Calculated properties

alpha-quartz SiO2 [#154], Sn_{Si}-V_{O} pair, lowest-energy structure taken separately for each charge by HSE06 (remark: not checked against measurements) => trap level Et − Ev (0/-1) 6.39 eV, pressure coefficient of the (0/-1) transition level relative to the valence band maximum 50 meV/GPa, shift per unit pressure of the (0/-1) trap depth measured from the conduction band edge, EC − ET 55 meV/GPa
monoclinic Ga2O3, O_{i}, total spin moment of 1 μB in the -1 charge state and 0 μB in the -2 charge state, with a metastable structure in the -2 charge state by DD-r2SCAN (remark: one charge is never the lowest (negative U)) => trap level Et − Ev (-1/-2) 3.83 eV, trap depth Ec − Et (-1/-2) 1.71 eV
4H-SiC, P_{Si}-Sc_{Si} pair, lowest-energy structure taken separately for each charge by DD-r2SCAN (remark: not checked against measurements) => trap level Et − Ev (+1/0) 0.34 eV, pressure coefficient of the (+1/0) transition level relative to the valence band maximum 3 meV/GPa, shift per unit pressure of the (+1/0) trap depth measured from the conduction band edge, EC − ET 0 meV/GPa
ferroelectric LiTaO3 [R3c], Au on Ta's site by r2SCAN with HSE06 band edges (remark: spin-orbit coupling matters here, and is left out; less sure for a partly filled d or f shell; a charge may not be stable; the host's gap is unsure) => trap level Et − Ev (+1/0) 0.97 eV, trap depth Ec − Et (+1/0) 4.47 eV, trap level Et − Ev (0/-1) 2.73 eV, trap depth Ec − Et (0/-1) 2.71 eV, trap level Et − Ev (-1/-2) 2.87 eV, trap depth Ec − Et (-1/-2) 2.57 eV
cristobalite-like GeSe2 [#122], Re_{Ge} by HSE06 (remark: spin-orbit coupling matters here, and is left out; less sure for a partly filled d or f shell; a charge may not be stable; the host's gap may be too narrow) => trap level Et − Ev (-2/-3) 2.42 eV, trap depth Ec − Et (-2/-3) 0.02 eV
alpha-quartz GeO2 [P3121], Hf on Ge's site next to N on O's site, in its lowest form at each charge by DD-r2SCAN (remark: the pair may not be bound; its two charges lie on unlike sites or axes; not checked against measurements) => trap level Et − Ev (0/-1) 5.05 eV, pressure coefficient of the (0/-1) transition level relative to the valence band maximum 2 meV/GPa, shift per unit pressure of the (0/-1) trap depth measured from the conduction band edge, EC − ET 45 meV/GPa
rutile (TiO2), Re_{Ti}, total spin moment of 2 μB in the +1 charge state and 3 μB in the 0 charge state, with a metastable structure in the +1 charge state by HSE06 (remark: depends on the cell's size) => trap level Et − Ev (+1/0) 2.33 eV, trap depth Ec − Et (+1/0) 1.09 eV
ordered Hf0.5Zr0.5O2 [#7], Sr_{Hf}-Ti_{Hf} pair, ordered alloy, lowest-energy configuration for each charge state by DD-r2SCAN (remark: the pair may not be bound; its two charges lie on unlike sites or axes; not checked against measurements) => trap level Et − Ev (-3/-4) 5.70 eV, pressure coefficient of the (-3/-4) transition level relative to the valence band maximum 32 meV/GPa, shift per unit pressure of the (-3/-4) trap depth measured from the conduction band edge, EC − ET -18 meV/GPa
zinc-blende GaSb, I_{Sb} by HSE06 (remark: an unsure finite-size correction; spin-orbit coupling matters here, and is left out) => trap level Et − Ev (+2/0) 0.79 eV, trap depth Ec − Et (+2/0) 0.09 eV
zinc-blende GaP [F-43m], interstitial H, net spin 1 μB at charge 0 and 0 μB at charge -1, in a metastable form at charge 0 by HSE06 (remark: one charge is never the lowest (negative U)) => trap level Et − Ev (0/-1) 0.73 eV, trap depth Ec − Et (0/-1) 1.53 eV
Ga7AlAs8 [F-43m], Na on Al's site, an ordered alloy by DD-RSH-CAM (remark: spin-orbit coupling matters here, and is left out; a charge may not be stable; a less sure level) => trap level Et − Ev (-1/-2) 0.67 eV, trap depth Ec − Et (-1/-2) 1.04 eV
cubic BAs, As_{B}-V_{B} pair, lowest-energy structure taken separately for each charge by DD-r2SCAN (remark: not checked against measurements) => trap level Et − Ev (0/-1) 0.76 eV, pressure coefficient of the (0/-1) transition level relative to the valence band maximum -2 meV/GPa, shift per unit pressure of the (0/-1) trap depth measured from the conduction band edge, EC − ET -4 meV/GPa
cassiterite (SnO2), N_{O}, total spin moment of 1 μB in the +4 charge state and 2 μB in the +3 charge state, with a metastable structure in the +3 charge state by HISS (remark: it has rearranged away from the named sites; the same atoms are lower as another defect; one charge is never the lowest (negative U); this method missed its lab check) => trap level Et − Ev (+4/+3) 3.07 eV, trap depth Ec − Et (+4/+3) 0.98 eV
cubic Y2O3, Al_{Y}-N_{O} pair, lowest-energy structure taken separately for each charge by r2SCAN (remark: not checked against measurements) => trap level Et − Ev (0/-1) 2.06 eV, pressure coefficient of the (0/-1) transition level relative to the valence band maximum 3 meV/GPa, shift per unit pressure of the (0/-1) trap depth measured from the conduction band edge, EC − ET 25 meV/GPa
c-In2O3, Mg_{In}-Mo_{In} pair, lowest-energy structure taken separately for each charge by DD-r2SCAN (remark: not checked against measurements) => trap level Et − Ev (+2/+1) 2.24 eV, pressure coefficient of the (+2/+1) transition level relative to the valence band maximum -11 meV/GPa, shift per unit pressure of the (+2/+1) trap depth measured from the conduction band edge, EC − ET 46 meV/GPa
hexagonal GaN, Li_{Ga}-Li_{i} pair, lowest-energy structure taken separately for each charge by HSE06 (remark: not checked against measurements) => trap level Et − Ev (0/-1) 0.60 eV, pressure coefficient of the (0/-1) transition level relative to the valence band maximum -12 meV/GPa, shift per unit pressure of the (0/-1) trap depth measured from the conduction band edge, EC − ET 50 meV/GPa
tetragonal ordered Mg0.5Zn0.5Se [#115], Rh_{Mg}, atomically ordered alloy by r2SCAN+rVV10 with HSE06 band edges (remark: less sure for a partly filled d or f shell; a charge may not be stable; the host's gap may be too narrow) => trap level Et − Ev (+2/+1) 0.30 eV, trap depth Ec − Et (+2/+1) 2.64 eV
HfSiO4 [I41/amd], La on Hf's site next to interstitial H, in its lowest form at each charge by HSE06 (remark: not checked against measurements) => trap level Et − Ev (+1/0) 0.26 eV, pressure coefficient of the (+1/0) transition level relative to the valence band maximum 2 meV/GPa, shift per unit pressure of the (+1/0) trap depth measured from the conduction band edge, EC − ET 22 meV/GPa
MgZn7Se8 [F-43m], Au on Mg's site, an ordered alloy by HSE06 (remark: spin-orbit coupling matters here, and is left out; less sure for a partly filled d or f shell; the host's gap may be too narrow) => trap level Et − Ev (+1/0) 0.19 eV, trap depth Ec − Et (+1/0) 2.30 eV, trap level Et − Ev (0/-1) 0.95 eV, trap depth Ec − Et (0/-1) 1.54 eV
diamond-cubic Ge, B_{Ge}-N_{Ge} pair, total spin moment of 0 μB in the 0 charge state and 1 μB in the -1 charge state by r2SCAN (remark: the pair isn't bound at some charges; this method missed its lab check) => trap level Et − Ev (0/-1) 0.35 eV, trap depth Ec − Et (0/-1) 0.10 eV
orthorhombic HfO2 [#29], W_{Hf}, total spin moment of 3 μB in the -1 charge state and 2 μB in the -2 charge state by HSE06 (remark: one charge is never the lowest (negative U)) => trap level Et − Ev (-1/-2) 5.26 eV, trap depth Ec − Et (-1/-2) 0.83 eV
diamond cubic Si [Fd-3m], C on Si's site next to Pt on Si's site, in its lowest form at each charge by r2SCAN => trap level Et − Ev (0/-1) 0.74 eV, pressure coefficient of the (0/-1) transition level relative to the valence band maximum 1 meV/GPa, shift per unit pressure of the (0/-1) trap depth measured from the conduction band edge, EC − ET -19 meV/GPa
cubic ordered Ga0.25Al0.75P [#215], Pd_{i}, atomically ordered alloy by HSE06 (remark: a lower state may be missing; less sure for a partly filled d or f shell; a charge may not be stable; this method missed its lab check) => trap level Et − Ev (+1/0) 0.05 eV, trap depth Ec − Et (+1/0) 2.26 eV
c-BN, Ca_{B} by DD-RSH-CAM (remark: not converged with the cell's size; this method missed its lab check) => trap level Et − Ev (0/-1) 1.92 eV, trap depth Ec − Et (0/-1) 4.62 eV